Computed values

ferroelectric orthorhombic hafnium oxide, hafnium–oxygen divacancy (Va_Hf–Va_O), charge -1, spin 1/2, on the O site with 3 Hf at a mean 2.10 Å, about C1 symmetry, nucleus: Hf with 8 O at 2.05 to 2.71 Å, 2.71 Å from the atom with the most spin | HSE06 (remark: this charge is never the stable one; the electron may be partly the host's own; the isotropic part lacks core polarization) | smallest-magnitude principal value of the ¹⁷⁷Hf hyperfine tensor -7.38 MHz | ¹⁷⁷Hf principal hyperfine coupling constant (middle by magnitude) -7.99 MHz | principal component of A(¹⁷⁷Hf) with the largest absolute value -8.89 MHz
HZO (No. 7), vacancy-hydrogen pair (Va_O–H_i), polar orthorhombic phase, Hf and Zr in alternate (001) planes, charge -2, spin 1/2, on the O site with 1 Hf and 2 Zr at a mean 2.11 Å, about C1 symmetry, nucleus: Hf with 7 O at 2.02 to 2.28 Å, 3.39 Å from the atom with the most spin | HSE06 (remark: hardly checked against measurements for such a metal; the isotropic part lacks core polarization) | smallest-magnitude principal value of the ¹⁷⁷Hf hyperfine tensor -5.21 MHz | ¹⁷⁷Hf principal hyperfine coupling constant (middle by magnitude) -5.65 MHz | principal component of A(¹⁷⁷Hf) with the largest absolute value -7.08 MHz
zircon-type hafnium silicate, vacancy-hydrogen pair (Va_Hf–H_i), charge 0, spin 1/2, about C1 symmetry, nucleus: Hf with 8 O at 2.11 to 2.26 Å, 4.59 Å from the atom with the most spin | HSE06 (remark: this charge is never the stable one; the isotropic part lacks core polarization) | smallest-magnitude principal value of the ¹⁷⁷Hf hyperfine tensor -1.30 MHz | ¹⁷⁷Hf principal hyperfine coupling constant (middle by magnitude) -1.35 MHz | principal component of A(¹⁷⁷Hf) with the largest absolute value -1.49 MHz